Q: What does r²SCAN+rVV10 give for the removal of one surface atom as SiCl4(g) on 4H-SiC(11$\bar{2}$0) + 11.2 HCl/nm² (adsorbed on the bare surface) (1.07 nm² cell) (remark: not checked against measurements; a rebuilt layer, which a real surface needn't reach; an upper bound)?
A: The lowest-energy removal cost among the sites examined, any ligands taken off the surface is 2.38 eV.

Task: estimate the r²SCAN ΔSCF on r²SCAN+rVV10 geometries result for a surface Ga atom (bonded to 3 O, and to Cl of the adsorbate; 0.1 Å above the adsorbate-free surface's top heavy atom; one of 2 alike) beside the adsorbed product of the step TiCl4 → TiCl3* + Cl* on clean (010) surface of β-Ga$_{2}$O$_{3}$ (coverage 0.73 per nm²) (remark: its lab check passed, but had no case like this; the surface is metastable, as it has a lower form; the product may have lower forms).
Answer: Ga 2p3/2 relative binding energy (substrate line set to zero) 0.08 eV, initial-state contribution to the Ga 2p3/2 core-level shift relative to the substrate peak 0.18 eV and final-state component of the Ga 2p3/2 CLS (referenced to the substrate line) -0.10 eV

Q: What does RPBE//rev-vdW-DF2 give for the elementary step MoOF$_{4}$* → MoOF$_{3}$* + F* on C$_{2}$H$_{5}$-covered Mo(110) with 3.6 preadsorbed C$_{2}$H$_{5}$ per nm² (1.12 nm² cell) (remark: the barrier may be too high, as the path starts above the reactants' lowest state)?
A: The apparent activation barrier, referenced to the gas-phase reactant is -0.97 eV and the transition-state destabilisation relative to the clean surface, both energies referenced to the gas (positive = less stable) is 0.67 eV.

Q: What does DFT-HSE06 give for a complex of Hf substituting for Al and Hf substituting for Al ($\mathrm{Hf_{Al}}$–$\mathrm{Hf_{Al}}$) in corundum (aluminium oxide) (charge +1, spin 1/2, about D3 symmetry, nucleus: Al with 6 O at 1.83 to 2.00 Å, 3.51 Å from the atom with the most spin, mean of 6 alike) (remark: the isotropic part lacks core polarization)?
A: The isotropic ²⁷Al HFCC is 2.14 MHz and the ²⁷Al anisotropic hyperfine constant b (A∥ = a + 2b) is 0.37 MHz.

Task: estimate the DFT-r2SCAN result for Hf on Zr's site next to interstitial H in monoclinic ZrO2 in P21/c (charge -1).
Answer: Bader charge of one O atom 2.9 Å from the defect center -1.34 e, Bader charge of one O atom 3.0 Å from the defect center -1.36 e, Bader charge of one O atom 3.1 Å from the defect center -1.30 e, Bader charge of one O atom 3.2 Å from the defect center -1.30 e, Bader charge of one O atom 3.4 Å from the defect center -1.36 e and Bader charge of one O atom 3.6 Å from the defect center -1.29 e

Task: estimate the binary-encounter-Bethe (BEB) theory on G0W0 levels//ωB97X-D3(BJ) result for gaseous TaCl4(acac) (name: (acetylacetonato)tetrachlorotantalum) (remark: not checked against measurements).
Answer: Maxwellian-averaged ionization rate coefficient at an electron temperature of 2 eV 6.9e-16 m³/s, Maxwellian-averaged ionization rate coefficient at an electron temperature of 3 eV 6.2e-15 m³/s, Maxwellian-averaged ionization rate coefficient at an electron temperature of 5 eV 4.3e-14 m³/s and Maxwellian-averaged ionization rate coefficient at an electron temperature of 10 eV 2.3e-13 m³/s

Task: estimate the DFT-r2SCAN result for the 13 non-hydroxyl O atoms (those within 4 Å of the defect) at two interstitial H from a split H2 (charge 0; as one H on metal and a hydroxyl; the metals nearest to either H are Zn at 1.7 Å, In at 2.1 Å, Zn at 2.5 Å, Zn at 2.5 Å and In at 2.7 Å) in a-InGaZnO$_{4}$ (cooling rate 270 K/ps) (remark: not checked against measurements; a learned potential made the glass).
Answer: average O 1s XPS binding-energy shift (initial-state approximation, referenced to the same atoms without the defect) 0.05 eV

Q: What does HSE06 ΔSCF on r²SCAN+rVV10 geometries give for an N atom (bonded to 2 C and Hf, and to Si of the surface; one of 2 alike) of intact adsorbed Hf(NMe2)4 on bare Si0.5Ge0.5(100), with buckled dimers (p(2×2)) (coverage 0.82 per nm²) (remark: its lab check passed, but had no case like this; one random arrangement of the alloy; a bond of the surface opens)?
A: The N 1s BE (vs. E$_{vac}$ of the adsorbate-free surface, one-point calibration to experiment) is 404.29 eV.

Task: estimate the HSE06 on r²SCAN geometries result for an O atom (bonded to 1 In and 3 Zn; to 1 In and 4 Zn without the defect; 2.74 Å from the defect) at an O vacancy with one H 2.8 Å away (charge -1; as H on metal; the missing O was bonded to 2 In, 1 Ga and 1 Zn; the metals nearest to the vacant site are In at 1.5 Å, In at 2.1 Å, Zn at 2.2 Å, Ga at 2.2 Å and Ga at 3.4 Å) in amorphous In-Ga-Zn oxide (In:Ga:Zn = 3:1:2) (remark: such values missed their lab check; a learned potential made the glass; metals trap two of the electrons, and in HSE06 such forms are almost never as stable as charge +1).
Answer: ¹⁷O QCC (C_Q) -2.18 MHz

Q: What does LAK on r²SCAN geometries give for an In atom (bonded to 5 O; 3.65 Å from the defect) at interstitial H (charge +1; as a hydroxyl; nearest metals Ga at 2.5 Å, In at 2.7 Å, In at 2.9 Å, Zn at 3.1 Å and Ga at 3.1 Å) in amorphous indium gallium zinc oxide with an atomic ratio of In:Ga:Zn = 2:3:1 (remark: such values missed their lab check, which had only other elements; a learned potential made the glass)?
A: The C_Q (e²qQ/h) of ¹¹⁵In is -233 MHz.

Q: What does r²SCAN+rVV10 on r²SCAN geometries give for an excess Ir atom in non-crystalline ZrO$_{2}$ (charge 0, mean over cells) (remark: not checked against measurements; a learned potential made the glass; a lower path may be missing)?
A: The activation barrier for moving 10 Å from the ground-state site is 2.64 eV.

Q: What does r²SCAN+rVV10 give for a C atom (in C5H5F3O2; bonded to 2 C and O) of reacted trifluoroacetylacetone (enol) (turned into C6H8F3O2 (with CH3 from the slab, on Si)) on TMS-functionalized α-cristobalite SiO$_{2}$(101) with 2.4 O-TMS and 2.4 OH per nm² (coverage 0.61 per nm²) (remark: one of several forms of this termination; other products may be lower)?
A: The lower end of the C–C bond-length range is 1.34 Å, the d$_{max}$(C–C) is 1.49 Å, the bond length d(C-O) is 1.35 Å and the height above the topmost non-hydrogen atom of the adsorbate-free surface is 1.9 Å.

Q: What does DFT-PBEsol give for Sn replacing Si at the (112)[1$\bar{1}$0] STGB in C11b WSi$_{2}$ (one solute atom per 0.82 nm²) (remark: not checked against measurements; the solute relaxes over 1 Å off that site)?
A: The solute binding energy at the most stable site relative to a substitutional site in bulk WSi$_{2}$, negative if bound is -1.02 eV.

Task: estimate the harmonic transition-state theory on rev-vdW-DF2 result for the reaction CoH(PF3)4* → Co(PF3)4* + H* on Co/Si-terminated CoSi(100) precovered with 2.6 N(CH3)2 per nm² (1.56 nm² cell) (remark: this method missed its lab check on clean surfaces' barriers; it may split as it lands; may be too fast, as any rise to the separated fragments isn't counted).
Answer: log10 of the forward rate coefficient in s⁻¹ at 200 °C 9.9, log10 of the forward rate coefficient in s⁻¹ at 300 °C 10.5 and log10 of the forward rate coefficient in s⁻¹ at 400 °C 10.8

Task: estimate the DFT-r2SCAN result for substitutional hafnium on an titanium site in a-TiB$_{2}$ (mean over sites) (remark: a learned potential made the glass).
Answer: Bader charge of Hf 1.55 e, Bader region volume of the Hf atom 12.5 Å^3, on-site magnetic moment of Hf 0 μB and nearest-neighbor distance of Hf 2.32 Å

Q: What does LC-ωPBE-D3(BJ)/SMD//B3LYP-D4 give for the aqueous cleavage of the Si-Sb bond of SiH2(OH)-SbH2 (a cluster model of antimony-doped silicon) by HF2⁻ with NH4⁺ (3 further explicit waters, etchant at 1 mol/L, its parts already together, associative path) (remark: this method missed its lab check)?
A: The activation free energy at 25 °C (largest rise from the reactants or any earlier minimum) is 47.6 kJ/mol and the log10 of the per-bond transition state theory rate in s⁻¹ at 25 °C with 1 M preformed etchant complex is 4.5.